Au2ZnGeS4 in I-42m, no. 121
functional: rev-vdW-DF2
remark: without LO-TO splitting
ω_max(Γ): 328 cm^-1

ScRuNiIn in F-43m, no. 216
functional: HSE06
formation enthalpy: -0.52 eV/atom

Zr5Nb in C2/m, no. 12
functional: HISS
calculated band gap: 0.00 eV

MoRu in Pmma, no. 51
functional: LDA
volume per atom: 14.1 Å³/atom

Li2ScTlS2Se2 in P1, no. 1, uniaxial strain ∥ [010]: -2.25%, transverse dimensions constant
functional: HSE06
nearest-neighbor distance averaged over all atoms: 2.470 angstrom
shortest bond length from Tl to its first coordination sphere: 2.545 angstrom
distance from Tl to its farthest first-shell neighbor: 2.632 angstrom

Cu10AgAu in C2/m
functional: HSE06
calculated band gap: 0.00 eV

TiZrCrMo3 in R3m, no. 160
functional: MS-PBEl
remark: doubtful: the average over energy may be far from the value at the Fermi level itself, and can even change the other way
density of electronic states g(E) within roughly 0.2 eV on either side of the Fermi level: 0.584 states/eV per atom

Ti2GeSi in Pmma, no. 51
functional: PBEsol
bulk modulus B0: 117 GPa

AsSCl in P21/m, no. 11
functional: HSE06+D3
crystal density: 3.251 g/cm³
nearest-neighbor distance averaged over all atoms: 2.382 angstrom
lattice parameter along the a axis: 5.978 angstrom
cell length b: 3.638 angstrom
lattice parameter c: 6.690 angstrom
interaxial angle β in the conventional cell: 90.06 degrees

ScGaAl2N4 in P4mm, no. 99
functional: PBEsol
volume per atom: 9.4 Å³/atom

Au2ZnGeSe4 in I-4, no. 82
functional: LDA
calculated band gap: 0.00 eV

Hf3Al2B4 in R32, no. 155
functional: PET-OMAD-S (machine-learned potential)
volume per atom: 12.2 Å³/atom